DFT results

Ge2S3H2 in R-3, -0.75% biaxial strain in the (0001) plane by rev-vdW-DF2 -> mean atomic volume 20.3 A^3/atom
C2HgN2 in I-42d, at 4 GPa by r2SCAN+D3(BJ) -> calculated minimum direct band gap 4.861 eV
zirconium iron silicide ZrFeSi in P4/nmm by MACE-MPA-0 (machine-learned potential) (remark: doubtful: it relaxed to a cell whose proportions differ from the given one's by over 8%) -> isotropic shear modulus μ (Hill approximation) 90.15 GPa, E_Hill 230.3 GPa, C11 272.9 GPa, C12 131.5 GPa, C13 126.1 GPa, C33 240.7 GPa
Ti2W2CoPt3Si8 in C2/m by HSE06 -> calculated band-gap energy 0.00 eV
W2Mo2Ni intermetallic in P1, (001) biaxial strain, ε = -1.5% by EAM (force field) -> mean atomic volume 14.9 A^3/atom
MnPt9Au2 in P4/mmm by PET-OMat-S (machine-learned potential) -> heat of formation -0.09 eV/atom
zirconium vanadium palladium silicide ZrVPd2Si4 in Pmmm by PET-OMAD-S (machine-learned potential) -> heat of formation -0.58 eV/atom
HfNi6Ge6 in P6/mmm, -1.5% biaxial strain in the (0001) plane by r2SCAN+SOC -> mean atomic volume 12.9 A^3/atom
barium aluminum tin phosphide Ba2AlSnP in P21/m by SevenNet-0 (machine-learned potential) -> mean atomic volume 35.9 A^3/atom
Cu10AlIn intermetallic in P-62m, (0001) biaxial strain, ε = -1% by rMS-RPBEl -> D(E) averaged from about 0.4 eV below to about 0.4 eV above E_F 0.278 states/eV per atom
Fe7Ni2 intermetallic in P-3m1, (0001) biaxial strain, ε = +2.4% by rVV10 -> mean atomic volume 12.2 A^3/atom
Mo4AuGeC2 in P-6m2 by SevenNet-0 (machine-learned potential) (remark: without LO-TO splitting) -> highest Γ-point phonon frequency 546 1/cm